Compound & System & Method & Remark & Result \\
\hline
α-cristobalite SiO$_2$(101) with a single-silanol density of 4.9 nm⁻² & band of the antisymmetric Mo-Cl stretch of Cl bonded to Mo (one mode per cell) at the reacting site after the step O-MoCl4* + H2O → O-MoCl3(OH)* + HCl (earlier: MoCl5 binds at O-H and loses Cl as HCl), 1.6 nm² cell & r²SCAN+rVV10 & the product may have lower forms & mean length of the bonds involved in the stretch 2.280 Å; axial component of the bond's Cartesian interatomic force constant 12.0 eV/Å² \\
Si(110) covered with hydrogen except at the reacting site & band of the Si-H stretch of SiH bonded to Ge and two Si (one mode per cell) at the reacting site before the step Si2H6(g) → Si2H5* + H* (at two bonded surface atoms (bare Ge and bare Ge)), 1.3 nm² cell & DFT-PBEsol & - & mean length of the bonds involved in the stretch 1.513 Å \\